Calculations on a Hf atom (in C9H16HfN2; bonded to 2 N and 5 C, and to O of the surface) of the adsorbed product of the step O-Hf(C5H5)(NMe2)2* + H → O-Hf(C5H5)(NMe2)(NMeCH2)* + H2 (earlier: HfCp(NMe2)3 binds at O-H and loses NMe2 as HNMe2) on α-cristobalite SiO2(101) surface with 4.9 single silanol groups per nm² (adsorbate coverage of 0.61 per nm²) with r2SCAN+rVV10 (remark: the product may have lower forms) yield a shortest bond length Hf-N of 2.05 Å, a longest bond length Hf-N of 2.10 Å, a shortest bond length Hf-C of 2.47 Å, a longest bond length Hf-C of 2.52 Å, a bond length Hf-O (to the surface) of 1.97 Å and a height above the adsorbate-free surface's top heavy atom of 1.7 Å.
Calculations on an O atom (neighbours Ga at 1.82 Å (which has 4 O), Zn at 1.93 Å (4 O), In at 2.11 Å (4 O); 2.73 Å from the defect) at an O vacancy (charge +1; the missing O was bonded to 1 In and 3 Zn; nearest metals In at 1.8 Å, Zn at 2.2 Å, Zn at 2.4 Å, Zn at 2.5 Å and Ga at 3.5 Å) in amorphous InGaZnO4 (cooled at 270 K/ps) with HSE06 on r2SCAN geometries (remark: not checked against measurements; a learned potential made the glass; it may ionize in a larger cell; this form is never the stable one in HSE06) yield an isotropic ¹⁷O hyperfine coupling of -88.0 MHz, a principal ¹⁷O hyperfine value (smallest in size) of -77.0 MHz, a principal ¹⁷O hyperfine value (middle in size) of -78.0 MHz and a principal ¹⁷O hyperfine value (largest in size) of -108 MHz.
Calculations on the reaction of TaI5 with SiH2Cl2 to form Ta(SiHCl2)I4 and HI in the gas phase with ωB97X-D3(BJ) yield a H-I distance (new bond in the second product) of 1.61 Å and a H-I Mayer bond order (new bond in the second product) of 0.99.
Calculations on the reaction Mo(HN(CH3)2)(N(CH3)2)(NH2)* → Mo(N(CH3)2)(NH2)* + HN(CH3)2* on Mo/N-terminated β-Mo2N(001) with rev-vdW-DF2 (remark: this method puts whole depositions too far uphill) yield a reaction energy (each species adsorbed separately) of -0.21 eV.
With scalar-relativistic Hartree-Fock, we obtain for the Co + Sn system (two neutral atoms in free space) (energies in the center-of-mass system, collision at zero impact parameter, lowest state found) (remark: not checked against measurements) a distance of closest approach (at 1000 eV) of 0.617 Å and a distance of closest approach (at 3000 eV) of 0.444 Å.
Calculations on antipolar orthorhombic (Pbca) Hf0.5Zr0.5O2 (clamped to the polar phase's (001) plane at -2% biaxial strain, in its own lowest orientation, one quasi-random Hf16Zr16O64 cell) with r2SCAN meta-GGA (remark: not checked against measurements) yield a shortest edge of the pseudocubic cell of 4.950 Å, a middle edge of the pseudocubic cell of 5.161 Å and a longest edge of the pseudocubic cell of 5.255 Å.
Calculations on a regular Ga-O bond near the interface of amorphous Al2O3 on β-Ga2O3(-201) (1.8 Å into the β-Ga2O3 from interface 1, total charge 0, reaction: Ga-O + H2 → Ga-H + H-O) with RPBE (remark: one path at one site in one model; an end point may not be fully relaxed; the reactants have a lower arrangement; not checked against measurements) yield a forward barrier of 1.20 eV.
Calculations on an O atom (of a hydroxyl; neighbours Ga at 2.04 Å (which has 5 O), In at 2.09 Å (6 O); H at 0.982 Å; 0.98 Å from the defect) at interstitial H (charge +1; as a hydroxyl; nearest metals In at 2.7 Å, Ga at 2.7 Å, In at 2.7 Å, Ga at 2.8 Å and In at 2.9 Å) in amorphous In-Ga oxide (In:Ga = 1:1) (1 eV broadening, energy scale calibrated to ZnO's measured peak) with LAK with a full core hole on r2SCAN geometries (remark: such values missed their lab check; a learned potential made the glass; includes a lasting rearrangement of the glass) yield an onset of the O K-edge absorption (where the cross-section reaches 0.25 Mb) of 533.12 eV, a centroid of the O K-edge absorption (over 528 to 548 eV) of 539.72 eV, a peak energy of the O K-edge absorption (1st of 2 peaks) of 537.0 eV and a peak energy of the O K-edge absorption (2nd of 2 peaks) of 539.0 eV.
With PBE0-D3(BJ), we obtain for the gas-phase reaction Re(CF3)(CO)5 → Re(CO)5 + CF3 a Re-C distance to the leaving ligand in the reactant of 2.220 Å, a total Wiberg-Mayer bond order to the leaving ligand of 0.52, a relaxed force constant of the bond that breaks of 181 N/m, a Bader charge on the leaving ligand in the reactant of -0.54 e and an electronic dissociation energy to unrelaxed fragments of 312 kJ/mol.
Calculations on the reaction Be (adatom) + Ga (top layer) → Be (top layer) + Ga (adatom) (an adatom's exchange into the top layer) on clean (110) surface of GaSb (1.58 nm² surface cell) with transition-state theory on rev-vdW-DF2//r2SCAN+rVV10 (remark: not checked against measurements) yield a log10 of the rate constant of crossing the barrier in s⁻¹ (400 °C) of 11.7, a log10 of the rate constant of crossing the barrier in s⁻¹ (550 °C) of 11.9 and a log10 of the rate constant of crossing the barrier in s⁻¹ (700 °C) of 12.0.
Calculations on the Rh(Ti) defect in anatase TiO2 [I4_1/amd] with HSE06 hybrid DFT yield a zero phonon line (hole capture at charge -1) of 2.04 eV, a relaxation energy (hole capture at charge -1) of 0.86 eV, a mean phonon energy (hole capture at charge -1) of 75 meV, a lower bound on the Huang Rhys factor (hole capture at charge -1) of 11.5, a classical barrier to nonradiative capture (hole capture at charge -1) of 0.40 eV and an emission peak if radiative (hole capture at charge -1) of 1.17 eV.
Calculations on a Si atom (bonded to 3 H and N) of intact adsorbed SiH3(NiPr2) on amorphous HfO2 with 6.7 OH per nm² (coverage 0.84 per nm²) with HSE06 ΔSCF on r2SCAN+rVV10 geometries (remark: its lab check passed, but had no case like this; one small patch, and a learned potential made the glass) yield a core-level Si 2p3/2 binding energy (from the vacuum level of the adsorbate-free surface, calibrated to one measured line) of 105.72 eV.
Calculations on the reaction Mo(N(CH3)2)* → Mo(CH3NCH2)* + H* on Si-terminated hexagonal MoSi2(10-11) with harmonic transition-state theory on r2SCAN+rVV10//rev-vdW-DF2 (remark: the same calculation in rev-vdW-DF2 missed its lab check on barriers; the surface itself rearranges; the barrier may be too low, as DFT didn't follow the whole path) yield a log10 of the forward rate constant in s⁻¹ (200 °C) of 5.5, a log10 of the forward rate constant in s⁻¹ (300 °C) of 6.7, a log10 of the forward rate constant in s⁻¹ (400 °C) of 7.6 and a log10 of the backward rate constant in s⁻¹ (300 °C, per site at unit coverages) of 7.0.
Calculations on layered hexagonal (held flat) Al0.83Sc0.17N with Y on 12.5% of the cation sites (stress-free, one quasi-random Al34Sc8Y6N48 cell) with DFT-LDA (remark: the same calculation in HSE06 missed its lab check) yield a calculated band gap (counting any defect levels) of 1.62 eV.
With HSE06 hybrid DFT, we obtain for tungsten on the gallium site with added hydrogen near the interface of a-Al2O3 on a-InGa3Zn2O8 (d_int = 0.6 Å (in a-InGa3Zn2O8, from interface #1)) (remark: one site in one model; includes a wider rearrangement of the stack; the passivant doesn't stay bonded at the defect; binding against interstitial H probably comes from the glass's unlike sites, not an attraction; an unsure charge correction; not checked against measurements) a binding energy (positive if bound) relative to interstitial H 5.5 Å into the amorphous InGa3Zn2O8 (Fermi level at mid-gap of amorphous InGa3Zn2O8) of 1.61 eV.
With GGA-PBEsol, we obtain for the Cl(i) defect in CuAl [C2/m] (cell_angle_beta 125) (remark: not checked against measurements; a host atom left its site as it relaxed) a formation energy relative to that of Cl's most stable site (extreme Cu-rich limit, where a native defect costs no energy) of 0.67 eV, a formation energy relative to that of Cl's most stable site (extreme Al-rich limit, where a native defect costs no energy) of 0.96 eV and a formation energy relative to that of Cl's most stable site (chemical potentials midway between their two extremes) of 0.73 eV.
With HSE06 on r2SCAN geometries, we obtain for an O atom (bonded to 1 Ga and 3 Zn; 3.49 Å from the defect) at an O vacancy holding one H (charge -1; as H on metal; the missing O was bonded to 4 Zn; nearest metals Zn at 1.7 Å, Zn at 2.1 Å, Zn at 2.2 Å, Zn at 2.7 Å and Ga at 3.1 Å) in amorphous Ga-Zn oxide (Ga:Zn = 1:5) (remark: such values missed their lab check; a learned potential made the glass; it may ionize in a larger cell; metals trap two of the electrons, and in HSE06 such forms are almost never as stable as charge +1; the sign means little, as η is near 1) a quadrupole coupling C_Q of ¹⁷O of -1.84 MHz.
With HSE06 ΔSCF on r2SCAN geometries, we obtain for an O atom (neighbours Zn at 1.95 Å (which has 4 O), In at 2.09 Å (6 O), In at 2.16 Å (6 O), In at 2.26 Å (6 O)) in a-InGaZnO (In:Ga:Zn = 2:1:2) (quenched structure 2, no defects) (remark: not checked against measurements; a learned potential made the glass) a core-level O 1s binding-energy shift (relative to its element's mean in the defect-free film) of -0.05 eV.
With RPBE//rev-vdW-DF2, we obtain for the conversion of adsorbed NH2 and adsorbed oxygen into adsorbed NH and adsorbed OH on Cu(111) an activation barrier from the separately adsorbed reactants of 0.82 eV.
With LAK + Boltzmann transport with a constant mean free path, we obtain for CaZnSn [P63mc] (r2SCAN structure) (remark: the same calculation in r2SCAN missed its lab check; the mean Hall coefficient's sign depends on the scattering that is assumed) an ordinary weak-field Hall coefficient at 295 K (negative if electron-like) (field along a) of -1.60 ×10⁻¹⁰ m³/C, an ordinary weak-field Hall coefficient at 295 K (negative if electron-like) (field along c) of -16.7 ×10⁻¹⁰ m³/C and an ordinary weak-field Hall coefficient at 295 K (negative if electron-like) (averaged over directions) of -6.64 ×10⁻¹⁰ m³/C.
With binary-encounter-Bethe (BEB) theory on Hartree-Fock orbitals with an ωB97M-V threshold, we obtain for gaseous SiF2(NH2) (name: amidodifluorosilicon) (remark: not checked against measurements) a total electron-impact ionization cross section at 70 eV of 6.44 Å², a total electron-impact ionization cross section at 100 eV of 6.64 Å², a total electron-impact ionization cross section at 200 eV of 5.76 Å², a total electron-impact ionization cross section at 500 eV of 3.64 Å² and a total electron-impact ionization cross section at 1000 eV of 2.27 Å².
Calculations on Pd on Ga's site in wurtzite GaN [P63mc] (in its lowest form at each charge) with HSE06 hybrid DFT (remark: not checked against measurements) yield a transition level above the valence band top at a hydrostatic volume change of -1.5% (+1/0) of 0.584 eV, a transition level above the valence band top at a hydrostatic volume change of +1.5% (+1/0) of 0.561 eV, a transition level above the valence band top at -2% biaxial strain in the (001) plane (+1/0) of 0.384 eV, a transition level above the valence band top at +2% biaxial strain in the (001) plane (+1/0) of 0.613 eV, a transition level above the valence band top at -1% strain under uniaxial stress along [100] in the most favourable orientation (+1/0) of 0.506 eV and a transition level above the valence band top at +1% strain under uniaxial stress along [100] in the most favourable orientation (+1/0) of 0.568 eV.
Calculations on a C atom (bonded to 3 H and C; one of 2 alike) of intact adsorbed acetylacetone (enol) on bare Si(100), with buckled dimers (p(2×2)) (coverage 0.85 per nm²) with HSE06 ΔSCF on r2SCAN+rVV10 geometries (remark: not checked against measurements; at best metastable, as a reacted form is lower) yield a core-level C 1s binding-energy shift (relative to C bonded to 3 H and C in gaseous Hacac, 1.49 Å from its heavy neighbour) of -1.54 eV.
Calculations on the Zn + Tl system (two neutral atoms in free space) (lowest potential curve found, separated-atom asymptote set to zero) with scalar-relativistic ωB97M-V (remark: not checked against measurements; lacks spin-orbit coupling, which matters here) yield an interaction energy (1.8 Å apart) of 6.557 eV, an interaction energy (2 Å apart) of 2.742 eV, an interaction energy (2.2 Å apart) of 1.028 eV, an interaction energy (2.4 Å apart) of 0.263 eV and an interaction energy (2.6 Å apart) of -0.061 eV.
With rev-vdW-DF2, we obtain for Pt(MeCp) adsorbed on Pt(111) (remark: this method missed its lab check) a formation energy (against Pt(s), CH4(g) and H2(g)) of 5.35 eV.
With harmonic transition-state theory on optB88-vdW//rev-vdW-DF2, we obtain for the reaction CH2NH2* → CH2NH* + H* on Si-terminated C54-TiSi2(111) (remark: the same calculation in rev-vdW-DF2 missed its lab check on barriers) a log10 of the forward rate constant in s⁻¹ (200 °C) of 3.9, a log10 of the forward rate constant in s⁻¹ (300 °C) of 5.4, a log10 of the forward rate constant in s⁻¹ (400 °C) of 6.4 and a log10 of the backward rate constant in s⁻¹ (300 °C, per site at unit coverages) of 2.1.
Calculations on the breakup of the loosely bound anionic complex CHF2CF2CHF2⁻ into free F⁻ and neutral CHF2CF2CHF in vacuum (parent molecule: 1,1,2,2,3,3-hexafluoropropane) with ωB97M-V//ωB97X-D3(BJ) (remark: not checked against measurements; the ion is at best metastable) yield a dissociation energy at 0 K of 1.59 eV.
With RPBE//rev-vdW-DF2, we obtain for the surface reaction C5H5* → cyclo[CCHCHCHCH]* + H* on RuAl(100) (Al termination) an activation barrier from the adsorbed reactant of 1.62 eV.
Calculations on the Au⁺ + PH3 + 2e⁻ product channel in the electron ionization of gas-phase Au(PH3) with CCSD(T)//ωB97X-D3(BJ) (remark: not checked against measurements) yield a thermochemical threshold energy at 0 K of 10.02 eV.
With HSE06-D3//r2SCAN+rVV10, we obtain for AlCl3 on a fluorinated monoclinic ZrO2(001) slab with 7.5 F in bridging sites per nm² (molecularly adsorbed at 0.93 per nm²) (remark: not checked against measurements; counts from the monomer, though the vapour can be largely dimers) an adsorption energy (negative if bound) of -2.45 eV.
Calculations on an O atom (bonded to 3 Ga; 3.27 Å from the defect) (the higher in coupling of 2 such) at interstitial H (charge +1; as a hydroxyl; nearest metals Ga at 2.4 Å, Ga at 2.5 Å, Ga at 2.6 Å, Ga at 2.7 Å and Ga at 3.2 Å) in Ga2O3 (amorphous) with LAK on r2SCAN geometries (remark: such values missed their lab check; a learned potential made the glass) yield a quadrupole coupling C_Q of ¹⁷O of 4.52 MHz.
Calculations on diffusion of interstitial fluorine in 4H-SiC [P6_3mc] (path: the lowest for long-range travel within one plane, charge -1) with GGA-PBEsol (remark: a rival form or path lies close; not checked against measurements) yield a lowest principal value of the saddle's elastic dipole less the ground state's orientation average (positive if it expands the crystal) of -2.9 eV, a middle principal value of the saddle's elastic dipole less the ground state's orientation average (positive if it expands the crystal) of -1.2 eV and a highest principal value of the saddle's elastic dipole less the ground state's orientation average (positive if it expands the crystal) of 23.1 eV.